Calculated properties

compound & system & theory & remark & IIR per cell (E ⊥ surface) [km/mol] \\
\hline
α-cristobalite SiO2(101) slab bearing 4.9 single silanols (≡Si-OH) per square nanometer of surface & band of the Mo-O stretch of O bonded to Mo (one mode per cell) at the reacting site before the step O-MoOCl3* + NH3 → O-MoOCl2(NH2)* + HCl (earlier: MoOCl4 binds at O-H and loses Cl as HCl), in-plane cell area of 1.6 nm² & r2SCAN+rVV10 & not checked against measurements & 11 \\